{"formula": "gas-phase oxidative addition of HI to Cu(acac) to give CuH(acac)I", "case": "acac: acetylacetonate", "xc": "ωB97X-D3(BJ)", "remark": "a species has a lower, rearranged form; a species is a high-lying triplet, not what would really form", "Hirshfeld (stockholder) charge of copper in the product [e]": 0.53}